First-principles data

ZnZrH6 (space group R-3m) was studied in PBEsol (remark: doubtful), where its DOS within ~0.2 eV of E_F equals 0.084 states/eV per atom. LuO2 (space group P4/nmm) was studied in r2SCAN+D4, where its DOS within ~0.2 eV of E_F equals 0.310 states/eV per atom. Within LDA, L12 TiPt3 (space group Pm-3m) (remark: doubtful) is found to have a DOS within ~0.2 eV of E_F of 0.394 states/eV per atom and a mean carrier speed at the Fermi energy of 2.518 10⁵ m/s. Within revPBE, B2 LiMg (space group Pm-3m) (under 1.5 GPa pressure) is found to have a DOS within ~0.2 eV of E_F of 0.413 states/eV per atom and a mean carrier speed at the Fermi energy of 9.241 10⁵ m/s. AuBSi (space group P63/mmc) was studied in TPSS, where its DOS within ~0.2 eV of E_F equals 0.158 states/eV per atom. Li2AuGa (space group F-43m) was studied in PBEsol, where its DOS within ~0.2 eV of E_F equals 0.295 states/eV per atom and its mean carrier speed at the Fermi energy equals 10.42 10⁵ m/s. In2GaPAs2 (space group Immm) (at 1 GPa) was studied in LDA, where its DOS within ~0.2 eV of E_F equals 0.523 states/eV per atom. BaTaO3 (space group P4/mmm) (at 4 GPa) was studied in LDA, where its DOS within ~0.2 eV of E_F equals 0.234 states/eV per atom. CdTiO2Te (space group P4/mmm) was studied in r2SCAN, where its DOS within ~0.2 eV of E_F equals 0.212 states/eV per atom. Pb2ZnSe3 (space group I4/mmm) was studied in optB88-vdW (remark: doubtful), where its DOS within ~0.2 eV of E_F equals 0.034 states/eV per atom. Within PBE, tetragonal tungsten silicide is found to have a DOS within ~0.2 eV of E_F of 0.089 states/eV per atom. RbMoRuAs2 (space group I-4m2) (+2.4% uniaxial strain along [110], other dimensions held) was studied in PBE, where its DOS within ~0.2 eV of E_F equals 0.639 states/eV per atom, its ΔE vs. the undeformed cell equals 3.498 meV atom⁻¹ and its uniaxial stress (tension positive) equals 2.178 GPa. Within LDA, B1 aluminium arsenide is found to have a DOS within ~0.2 eV of E_F of 0.400 states/eV per atom, a mean carrier speed at the Fermi energy of 7.634 10⁵ m/s and a ΔE relative to the WZ phase of 208.8 meV atom⁻¹. Within PBE, vanadia (space group Cmmm) is found to have a DOS within ~0.2 eV of E_F of 0.183 states/eV per atom. Within PBE, PtBi (space group P63/mmc) (on the lattice of PtSb) is found to have a DOS within ~0.2 eV of E_F of 0.442 states/eV per atom and a mean carrier speed at the Fermi energy of 8.867 10⁵ m/s. MgReN2 (space group P63/mmc) was studied in r2SCAN+rVV10, where its DOS within ~0.2 eV of E_F equals 0.723 states/eV per atom. La2FeTiS6 (space group Fm-3m) was studied in PBE (remark: doubtful), where its DOS within ~0.2 eV of E_F equals 0.241 states/eV per atom. Heusler MgNi2In (space group Fm-3m) was studied in PBEsol, where its DOS within ~0.2 eV of E_F equals 0.583 states/eV per atom, its mean carrier speed at the Fermi energy equals 5.874 10⁵ m/s, its isotropically averaged Drude plasma energy equals 6.638 eV and its ρ_0λ averaged over transport directions equals 7.495 10⁻¹⁶ Ω m². CoPdGe2 (space group P21) (with the lattice vectors of RuPdGe2) was studied in PBE, where its DOS within ~0.2 eV of E_F equals 0.521 states/eV per atom. Mg3Sn (space group Pm-3m) was studied in PBE, where its DOS within ~0.2 eV of E_F equals 0.407 states/eV per atom, its mean carrier speed at the Fermi energy equals 9.648 10⁵ m/s, its Voigt–Reuss–Hill shear modulus equals 23.14 GPa, its Young's modulus (Voigt–Reuss–Hill average) equals 58.86 GPa, its c11 equals 77.42 GPa and its c12 equals 25.70 GPa. Hg2PbP2 (space group P-4m2) was studied in LAK, where its DOS within ~0.2 eV of E_F equals 0.386 states/eV per atom. In3Al2NSb4 (space group R3m) was studied in PBEsol, where its DOS within ~0.2 eV of E_F equals 0.180 states/eV per atom. Within r2SCAN+rVV10, MoVSTe3 (space group P3m1) is found to have a DOS within ~0.2 eV of E_F of 0.200 states/eV per atom, a spin polarisation in the vicinity of the Fermi level of 43.28 % and a maximum site-projected spin moment of 1.132 Bohr magnetons. Within PBE, BaCaV2O6 (space group P4/mmm) (on the lattice of SrCaV2O6) is found to have a DOS within ~0.2 eV of E_F of 0.317 states/eV per atom and a spin polarisation in the vicinity of the Fermi level of 8.44 %.